As replacing P (AsP) (next to 6 Mn and 3 Ni) in hexagonal MnNiP in P6̄2m, #189 (1-in-9 replacement) was studied in PBEsol, where its unit cell dimension a equals 5.812 Å, its c-axis lattice parameter equals 3.410 Å, its average distance from the dopant site to its 9 nearest neighbors equals 2.431 Å and its relative variation of the volume per atom equals 1.331 %. Within PBEsol, rhombohedral ordered In₀.₅Ga₀.₅As₀.₅Sb₀.₅ in R3m, #160 is found to have a unit cell dimension a of 4.316 Å and a c-axis lattice parameter of 21.13 Å. Within PBE, Cd replacing In (CdIn) (next to 1 P and 3 Sb) in trigonal In₃PSb₂ in P3m1, #156 (1-in-12 replacement) is found to have a unit cell dimension a of 4.498 Å, a c-axis lattice parameter of 11.23 Å, an average distance from the dopant site to its 4 nearest neighbors of 2.746 Å and a relative variation of the volume per atom of -0.706 %. Within PBE, N replacing C (NC) (site 1 of 2) in hexagonal hafnium carbide in P6₃mc, #186 (25% N-doped) is found to have a unit cell dimension a of 3.661 Å, a c-axis lattice parameter of 10.59 Å, an average distance from the dopant site to its 4 nearest neighbors of 2.151 Å and a relative variation of the volume per atom of -2.261 %.